reaction 1/2 [RhCl(CO)2]2(g) → Rh(s) + 1/2 Cl2(g) + 2 CO(g) / rev-vdW-DF2 (remark: this method missed its lab check, putting depositions too far uphill) / reaction free energy with each gas at 1 bar (400 °C) 0.54 eV
the reaction RuH2(PF3)4(g) + 4 O3(g) → Ru(s) + 4 POF3(g) + H2(g) + 4 O2(g) / r²SCAN+rVV10//rev-vdW-DF2 (remark: this method missed its lab check, putting depositions too far uphill) / reaction free energy with each gas at 1 bar (200 °C) -19.09 eV / reaction free energy with each gas at 1 bar (300 °C) -19.61 eV / reaction free energy with each gas at 1 bar (400 °C) -20.12 eV